Calculated properties

solid Ba(C5Me5)2(C4H13N3) (C4H13N3 has SMILES NCCNCCN), molecular crystal, space group C2/c, 4 formula units per primitive cell, an ordered model of a disordered crystal / rev-vdW-DF2 / lowest optical phonon frequency at Γ 12 cm⁻¹
solid Bi(iPr)3, molecular crystal, space group Pc, 2 formula units per primitive cell / rev-vdW-DF2 (remark: the crystal's vibrations may need more k-points) / lowest optical phonon frequency at Γ 25 cm⁻¹